monoclinic K5SnAs3 (space group P21/c)
functional: r2SCAN+rVV10
electron effective mass along b: 0.19 m_0
electron mass 16° off the [10−1] direction: 0.20 m_0
electron mass 23° off the [101] direction: 0.24 m_0

CrHPO3·2H2O (space group P212121)
functional: r2SCAN+U
electron effective mass along b: 2.8 m_0
electron effective mass along the c axis: 33 m_0